LuSi2NbO8 [I-4m2], -1.5% biaxial strain parallel to (001) by DFT (LDA) => total energy per atom referenced to zero strain 6.454 meV per atom, ⟨σ∥⟩ (tension positive) -6.647 GPa
gallium indium yttrium nitride (GaInY2N4) [P4/mmm] by PET-MAD-S 1.6 (machine-learned potential) => shear modulus (VRH average) 110.7 GPa, E_Hill 270.7 GPa, single-crystal elastic constant C11 333.0 GPa, single-crystal elastic constant C12 78.05 GPa, single-crystal elastic constant C13 87.28 GPa, single-crystal elastic constant C33 294.4 GPa